formula, symmetry, case, method, result
NaV2O5, Pmmn, -, DFT (r2SCAN), largest atomic moment 0.36 μB; magnetisation 0.00 T; lead of parallel spins over the best other order -12 meV per magnetic atom
BaMg4Ga, Pmma, (211) surface, DFT (r2SCAN), surface energy 0.63 J/m2
monoclinic SrHf₈C₂N₈, P2₁/m, -, DFT (r2SCAN), volume 13.5 Å³/atom
cubic Co₃Ge, Fm3̄m, -, DFT (r2SCAN), volume 11.3 Å³/atom
Zn2SnGeN4, Pmn21, C on N's site, "the study of a defect (r2SCAN, against HSE06's band edges)", "defect's formation energy in mid-gap, under the growth that favours it 3.00 eV"
tetragonal La₂HfN₂S₂, I4₁/acd, -, DFT (r2SCAN), volume 19.2 Å³/atom
cubic HfNi₄Pt, F4̄3m, -, DFT (r2SCAN), volume 12.6 Å³/atom
cubic dinickel boride (Ni₂B), Fm3̄m, -, DFT (r2SCAN), net moment 0.00 μB/atom
monoclinic lithium tellurate (Li₂TeO₄), C2/c, -, r2SCAN+rVV10, net moment 0.00 μB/atom
trigonal GeSi₃₅C₃₆, P3m1, -, DD-r2SCANH with spin-orbit coupling, calculated band gap 3.46 eV
trigonal Rb₄Hf₂B₇N₇F₁₂, P3̄, -, DFT (r2SCAN), density 3.71 g/cm³; energy above competing phases 29 meV/atom; cohesive energy 5.88 eV/atom
monoclinic calcium orthotellurate (Ca₃TeO₆), P2₁/c, (101) surface, DFT (r2SCAN), ionization energy 4.94 eV
wurtzite-derived magnesium germanium nitride, -, -, hybrid DFT (HSE06), energy of formation -0.63 eV/atom
monoclinic CuCo₂O₃(OH), P2₁/m, -, DFT (r2SCAN), energy of formation -1.18 eV/atom
Ag15Ge2P15N32, I-4, (100) surface, DFT (r2SCAN), work function 5.59 eV
orthorhombic LaNb₂N₄, Cmcm, -, DFT (r2SCAN), net moment 0.00 μB/atom
cubic Mg₄B₆O₁₃, I4̄3m, -, "the study of doping limits (r2SCAN, against HSE06's band edges)", p-type doping limit above the valence-band top 1.22 eV; n-type doping limit below the conduction-band bottom 0.96 eV
orthorhombic Ti₂WSi₆, C222, -, DFT (r2SCAN), energy of formation -0.47 eV/atom
La8Ni3CoO16, P2/m, -, r2SCAN+U, energy of formation -3.04 eV/atom
tetragonal Ti₅Ag₄, P4/nmm, -, DFT (r2SCAN), volume 17.1 Å³/atom
Cs3Cu3Sb2O8, R-3m, O vacancy, "the study of a defect (r2SCAN, against HSE06's band edges)", mid-gap formation energy of an O vacancy at the oxygen-poor limit -0.47 eV
rhombohedral GeSbI, R3̄m, -, r2SCAN+D4, net moment 0.00 μB/atom
monoclinic La₂TiVO₆, P2₁/c, "double counting: fixed, kelvin: 600", "r2SCAN+DMFT at 600 K with a fixed double counting, paramagnetic", paramagnet's gap by DMFT 0.0 eV; paramagnet's largest lasting local moment along one axis by DMFT 2.56 μB; largest instantaneous local moment along one axis by DMFT 2.73 μB
CdS, P42/mnm, -, "r2SCAN+rVV10, with faces that a learned potential relaxed and DFT didn't", "formation energy of a 5 nm particle, from slabs that a learned potential relaxed and DFT didn't -0.636 eV per atom"